r2SCAN+rVV10 predicts that free-standing SnO$_2$ in the rutile structure (P42/mnm, (110) slab, thickness = 6 cation layers) (2×1 surface cell, unpassivated surfaces, 2 N_O and 1 V_O per 43 Å² supercell, dopants in the next-to-outermost cation layer) (remark: this method missed its lab check) has a segregation energy from the film's middle (negative if favorable) of -0.157 eV per N.

r2SCAN on r2SCAN+rVV10 geometries predicts that a polar o-phase (Pca21) HfO$_2$ (111) film with 6 layers of metal ions and vacuum on both sides (polar axis c, with 1 × (OH⁻ added on the positive face and H⁺ added on the negative face), doped with 2 N for O and 1 O vacancy per 45 Å² cell, dopants in the outermost cation layer at the polarization's negative face) (remark: the same calculation in r2SCAN+rVV10 missed its lab check; includes a lasting rearrangement of the host; the doped film is only metastable with the dopants in the middle) has a segregation energy from the film's middle (negative if favorable) of -0.844 eV per N.